bare RuAl(110), ordered monolayer of the thiol C6HF5S (R-SH → RS* + ½ H2, R = pentafluorophenyl), 3.19 molecules per nm², 2 per cell
functional: optB88-vdW on rev-vdW-DF2 geometries
remark: not checked against measurements; r2SCAN+rVV10's magnetism here may be an artefact
reaction energy per molecule (from the uncoated surface and the gas, negative if favourable): -2.34 eV

SiMe3Cl adsorbed on fluorinated MgO(111), with 13.1 bridging F per nm², coverage 1.09 per nm², intact
functional: r2SCAN+rVV10
shortest nonbonded distance from adsorbate Cl to surface F: 3.26 Å

the fourth transition state in the aqueous cleavage of the Si-N bond of Si(NH2)2-NH in the ring Si(NH2)2NH(SiH2NH)3 (a cluster model of silicon nitride) by water (helped by H3PO4), 3 further explicit waters, etchant at 1 mol/L, associative path; at this point: H transfer
functional: B3LYP-D4/C-PCM
Si-N distance (bond to the leaving group): 1.821 Å
magnitude of the imaginary frequency: 733 cm-1

Ga-Zn-O in the amorphous phase (Ga:Zn at. ratio 1:5), Zn atom (bonded to 4 O; 3.35 Å from the defect) at an O vacancy holding two H (charge 0; as two H on metals; the missing O was bonded to 2 Ga and 1 Zn; nearest metals Ga at 1.8 Å, Zn at 2.0 Å, Ga at 2.8 Å, Zn at 3.2 Å and Zn at 3.3 Å)
functional: HSE06 on r2SCAN geometries
remark: such values missed their lab check; a learned potential made the glass; includes a lasting rearrangement of the glass
quadrupole coupling C_Q of ⁶⁷Zn: -19.8 MHz

Pd diffusion along the coincidence interface of Ir(111) with O-terminated α-quartz SiO2(0001), matched at 13:4 surface cells, rotated by 13.9°, SiO2 strained by -0.4% and -0.4%
functional: DFT-PBEsol
remark: the same calculation in r2SCAN missed its lab check; an idealized interface
energy of the substitutional Pd above the most stable state of Pd there: 0.00 eV
energy of the pair of substitutional Pd and a vacancy on Ir sites above the most stable state of Pd there: 0.16 eV
energy of the Pd interstitial or interstitialcy above the most stable state of Pd there: 0.45 eV

an antiparallel bilayer of GaSe-type AlSe on PtSe2 with its upper layer shifted 5/6 of the cell's long diagonal from AbC CbbC stacking, sites lettered from the bottom, anions in capitals, strained to a common lattice, AbC AccA is at 1/3
functional: r2SCAN+rVV10
remark: not checked against measurements
energy relative to AbC AccA stacking: 45.07 meV per unit cell
interlayer spacing between the facing atomic planes: 3.620 Å
electrostatic potential step (vacuum above minus below): 124.3 mV

Cl migration along the Σ9 (114)[1-10] symmetrical tilt grain boundary in fcc Rh
functional: DFT (r2SCAN)
remark: this method missed its lab check; may depend on the cell's width
migration barrier of the Cl interstitial or interstitialcy (along [22-1]): 2.41 eV

TaC (tantalum carbide) [Fm-3m, cubic], vacancy-mediated migration of Sb, on C's site, paired with a vacancy of C
functional: RPBE on r2SCAN geometries
remark: not checked against measurements; may not be converged with the cell's size
solute-vacancy binding energy (positive if they attract): 0.38 eV

dissociative electron ionisation of an isolated MnBr(CO)3 molecule into MnBr(CO)2⁺, neutral CO and 2 outgoing electrons
functional: CCSD(T)//ωB97X-D3(BJ)
remark: not checked against measurements; a large triples correction
thermochemical threshold energy at 0 K: 8.01 eV

elementary step SiH3N(CH3)2* → SiH2N(CH3)2* + H* on NiSi(111) (Ni/Si termination, PF3 precoverage 2.6 nm⁻²), 1.16 nm² cell
functional: harmonic transition-state theory on RPBE//rev-vdW-DF2
remark: the saddle has no imaginary mode on a rigid slab; the layer rearranges into a higher form than its reference, and a lower one may exist; may be too fast, as any rise to the separated fragments isn't counted
log10 of the reaction probability per collision from the gas (300 °C, if the layer doesn't block it): -15.7

monoclinic hafnia [P2_1/c, monoclinic], N_O–Nb_Hf center, charge -1, spin 1/2, on the O site with 4 Hf at a mean 2.20 Å, about C1 symmetry, nucleus: O with 2 Hf at 2.01 to 2.14 Å and 1 Nb at 2.05 Å, 2.05 Å from the atom with the most spin
functional: hybrid DFT (HSE06)
isotropic ¹⁷O hyperfine coupling a: 2.84 MHz
axial ¹⁷O hyperfine coupling b (A∥ = a + 2b): -4.21 MHz
net spin on the atom (in its Voronoi cell): 0.037 electrons
net p spin on the atom (in its PAW sphere): 0.008 electrons

cubic Y2O3 [Ia-3], P on O's site
functional: r2SCAN with HSE06 band edges
remark: a further charge may be stable; this method missed its lab check
highest stable charge: 7 e

F-terminated m-HfO2(-111) (18.3 F nm⁻²), reaction Hf* + 4 F* + 4 Ga(NMe2)3(g) → Hf vacancy + Hf(NMe2)4(g) + 4 GaF(NMe2)2(g) at a top Hf atom (originally bonded to 6 F; already out on the surface, 6.3 Å from its lattice site), in a rebuilt form of the surface, 1.31 nm² cell
functional: RPBE//r2SCAN+rVV10
remark: r2SCAN+rVV10 missed its lab check on which materials etch; the surface has many rebuilt forms, and lower ones may exist; the surface is metastable, as it has a lower form
overall reaction energy per atom removed: 2.47 eV

hafnon (hafnium silicate), B_Si–P_Si center, charge +1, spin 1/2, about Cs symmetry, nucleus: Hf with 8 O at 2.09 to 2.36 Å, 2.36 Å from the atom with the most spin
functional: hybrid DFT (HSE06)
net spin on the atom (in its Voronoi cell): -0.009 electrons
net p spin on the atom (in its PAW sphere): -0.001 electrons
net d spin on the atom (in its PAW sphere): -0.008 electrons

Ga7AlAs8 [F-43m], C on Al's site, an ordered alloy
functional: DD-RSH-CAM
remark: spin-orbit coupling matters here, and is left out; this method missed its lab check
transition level above valence band (+1/0): 1.14 eV
transition level below conduction band (+1/0): 0.57 eV
transition level above valence band (0/-1): 1.40 eV
transition level below conduction band (0/-1): 0.31 eV

Ti on Si's site near the interface of pseudomorphic Si0.75Ge0.25 on Si(001), 2.0 Å into the Si from interface 1, at a site bonded to 4 Si
functional: hybrid DFT (HSE06)
remark: one site in one model
transition level above valence band of Si0.75Ge0.25 (0/-1): 0.65 eV
transition level below conduction band of Si0.75Ge0.25 (0/-1): 0.26 eV
transition level above valence band of Si (0/-1): 0.91 eV
transition level below conduction band of Si (0/-1): 0.22 eV

Si (silicon), Al_Si–Pt_Si center, net spin 0 μB at charge +1 and 1 μB at charge 0
functional: DD-r2SCAN
remark: such values missed their lab check
vertical emission energy if radiative (electron capture at charge +1): 0.70 eV
vertical photoionization energy (electron release from charge 0): 0.95 eV
vertical emission energy if radiative (hole capture at charge 0): 0.20 eV
vertical photoionization energy (hole release from charge +1): 0.45 eV

the reaction Hf(NH)F* + H* → Hf(NH)* + HF* on Hf/N-terminated HfN(100)
functional: harmonic transition-state theory on rev-vdW-DF2
remark: this method missed its lab check on barriers; freeing the products takes more than this barrier; the path's real top is probably higher; a lower minimum lies just before the saddle; only an estimate, as no saddle converged; a reactant or product has no intact minimum
log10 of the forward rate constant in s⁻¹ (200 °C, per site at unit coverages): -17.9
log10 of the forward rate constant in s⁻¹ (300 °C, per site at unit coverages): -12.5
log10 of the forward rate constant in s⁻¹ (400 °C, per site at unit coverages): -8.6

melt-quenched amorphous InGaZnO4 (quench rate 270 K/ps), In atom (neighbours O at 2.08, 2.16 and 2.25 Å; nearest metal Ga at 3.14 Å; 3.79 Å from the defect) with the most spin in its sphere at an O vacancy holding one H (charge 0; as H on metal; the missing O was bonded to 2 In, 1 Ga and 1 Zn; nearest metals Ga at 1.8 Å, Zn at 2.0 Å, In at 2.3 Å, In at 3.6 Å and In at 3.7 Å)
functional: DFT (r2SCAN)
remark: not checked against measurements; a learned potential made the glass; this method's Ga and In couplings were 30 to 70% too small in two measured radicals; the isotropic part lacks core polarization; this form is never the stable one in HSE06
isotropic ¹¹⁵In hyperfine coupling: 6181 MHz
principal ¹¹⁵In hyperfine value (smallest in size): 6115 MHz
principal ¹¹⁵In hyperfine value (middle in size): 6119 MHz
principal ¹¹⁵In hyperfine value (largest in size): 6308 MHz

Cl replacing Cu at the Σ5 [001](210) symmetrical tilt boundary of fcc Cu, one Cl atom per 0.14 nm² of boundary, pulled along its normal at 0 K with the lateral lattice held, 30-site bicrystal 3.6 Å across at its narrowest with boundaries 12 Å apart, strain counted from the clean bicrystal's length
functional: DFT (r2SCAN)
remark: a rearranged structure's, as it gave way in part first, so it may depend much on the loading steps
distance between the Cl-Cu neighbours that the load stretches most (at the highest stress): 5.07 Å
radius of the largest void, to the nearest nucleus (at the highest stress): 2.6 Å
largest lateral slip between neighbouring atoms (at the highest stress): 2.3 Å

an N vacancy with added F near the interface of Al2O3 on Al0.25Ga0.75N(0001), 1.5 Å into the Al0.25Ga0.75N from interface 1, the Ga face, (0001), of Al0.25Ga0.75N against Al2O3
functional: hybrid DFT (HSE06)
remark: one site in one model; the defect moves or rebonds away from this site; not checked against measurements
binding energy (positive if bound) relative to a free F atom (charge +2 before and after): 4.54 eV
binding energy (positive if bound) relative to a free F atom (charge +1 before and after): 3.28 eV
binding energy (positive if bound) relative to a free F atom (Fermi level at mid-gap of Al0.25Ga0.75N): 4.25 eV
binding energy (positive if bound) relative to a free F atom (Fermi level at the CBM of Al0.25Ga0.75N): 4.84 eV

N on O's site in a stack of amorphous HfO2 between Ru(0001) electrodes, 4.9 Å from the electrode's outer plane at interface 1, in the amorphous HfO2, at a site bonded to 3 Hf, 10.5×10¹³ per cm²
functional: DFT (r2SCAN)
remark: one site in one model
charge state at the electrode's Fermi level: -1 e
number of Bader electrons that the electrode gains from the defect: -0.39
Bader charge of the N atom: -1.70 e
length of the N atom's shortest bond, to Hf: 2.020 Å

In-Ga-O in the amorphous phase (In:Ga at. ratio 1:5), O atom (bonded to 1 In and 1 Ga at 1.79 to 2.06 Å), defect-free, quenched sample 4
functional: DFT (r2SCAN)
remark: such values missed their lab check; a learned potential made the glass
quadrupole coupling C_Q of ¹⁷O: 5.54 MHz
field-gradient asymmetry η: 0.29

InGaZnO4 in the R3m structure with 11.1% Y occupancy of the Zn positions (dopant density 1.4×10²¹ cm⁻³), crystal with Ga and Zn in separate layers, periodic array of neutral dopants, at the undoped r2SCAN lattice, no spin-orbit coupling
functional: DFT (r2SCAN)
remark: not checked against measurements
Fermi level above the conduction band edge (undoped host with as many electrons in rigid bands): 1.338 eV
density of states at the Fermi level (undoped host with as many electrons in rigid bands): 2.1e+21 per eV per cm³